Calculated properties

orthorhombic zirconium titanium nitride Zr2TiN(010) surface (space group No. 71), 8.1 Å thin film by HSE06 → DOS within ~0.2 eV of E_F 0.488 states/eV per atom
RuCuAl4 (space group P4/nbm), (100) surface, 11.9 Å film by v2-sregTM (remark: doubtful) → DOS within ~0.2 eV of E_F 0.404 states/eV per atom